Within r²SCAN, B4MgTi (space group P6/mmm) is found to have a volume-normalized absorption cross section of a small nanosphere in water (400–700 nm) of 16 μm²/μm³ and a volume-normalized absorption cross section of a small nanosphere in water (700–1350 nm) of 8.4 μm²/μm³.

Al2HfRh3 (space group P4/mmm) was studied in r²SCAN, where its volume-normalized absorption cross section of a small nanosphere in water (400–700 nm) equals 17 μm²/μm³ and its volume-normalized absorption cross section of a small nanosphere in water (700–1350 nm) equals 5.7 μm²/μm³.

Within r²SCAN, Ge2PtY2 (space group P4/mbm) is found to have a volume-normalized absorption cross section of a small nanosphere in water (400–700 nm) of 13 μm²/μm³ and a volume-normalized absorption cross section of a small nanosphere in water (700–1350 nm) of 4.7 μm²/μm³.

Within r2SCAN+rVV10, tantalum(IV) selenide (space group P63mc) is found to have a volume-normalized absorption cross section of a small nanosphere in water (400–700 nm) of 24 μm²/μm³ and a volume-normalized absorption cross section of a small nanosphere in water (700–1350 nm) of 5.6 μm²/μm³.

Cu4Mg2NiZn (space group P4/mmm) was studied in r²SCAN, where its volume-normalized absorption cross section of a small nanosphere in water (400–700 nm) equals 22 μm²/μm³ and its volume-normalized absorption cross section of a small nanosphere in water (700–1350 nm) equals 3.3 μm²/μm³.

Within r²SCAN, Ca2Cu3Ge4Ni (space group P-4m2) is found to have a volume-normalized absorption cross section of a small nanosphere in water (400–700 nm) of 27 μm²/μm³ and a volume-normalized absorption cross section of a small nanosphere in water (700–1350 nm) of 4.5 μm²/μm³.

Within r²SCAN, Ga4IrLa2Pt3 (space group P-4m2) is found to have a volume-normalized absorption cross section of a small nanosphere in water (400–700 nm) of 20 μm²/μm³ and a volume-normalized absorption cross section of a small nanosphere in water (700–1350 nm) of 5.5 μm²/μm³.

TiGa2 (space group I41/amd) was studied in r²SCAN, where its volume-normalized absorption cross section of a small nanosphere in water (400–700 nm) equals 12 μm²/μm³ and its volume-normalized absorption cross section of a small nanosphere in water (700–1350 nm) equals 4.9 μm²/μm³.

In10La2Ni (space group I4/mmm) was studied in r²SCAN, where its volume-normalized absorption cross section of a small nanosphere in water (400–700 nm) equals 11 μm²/μm³ and its volume-normalized absorption cross section of a small nanosphere in water (700–1350 nm) equals 3.7 μm²/μm³.

ordered Mo2Ga0.5Al0.5C (space group P-6m2) was studied in r²SCAN, where its volume-normalized absorption cross section of a small nanosphere in water (400–700 nm) equals 13 μm²/μm³ and its volume-normalized absorption cross section of a small nanosphere in water (700–1350 nm) equals 4.2 μm²/μm³.

Within r²SCAN, B3BeMo4 (space group Pmm2) is found to have a volume-normalized absorption cross section of a small nanosphere in water (400–700 nm) of 14 μm²/μm³ and a volume-normalized absorption cross section of a small nanosphere in water (700–1350 nm) of 4.9 μm²/μm³.

Within r²SCAN, Ag8P (space group I4/mmm) is found to have a volume-normalized absorption cross section of a small nanosphere in water (400–700 nm) of 23 μm²/μm³ and a volume-normalized absorption cross section of a small nanosphere in water (700–1350 nm) of 3.1 μm²/μm³.